CsRbH2Br3Cl in C2, no. 5 by rSCAN (remark: doubtful: it includes the strain energy of another functional's geometry) -> mixing enthalpy with respect to I422 CsRbH2Cl4 and I422 CsRbH2Br4 -0.051 meV atom⁻¹
CsRbH2Br2Cl2 in C2, no. 5 by r²SCAN50 -> mixing enthalpy with respect to I422 CsRbH2Cl4 and I422 CsRbH2Br4 -18.68 meV atom⁻¹
CsRbH2BrCl3 in C2, no. 5 by AM05 (remark: doubtful: it includes the strain energy of another functional's geometry) -> mixing enthalpy with respect to I422 CsRbH2Cl4 and I422 CsRbH2Br4 2.153 meV atom⁻¹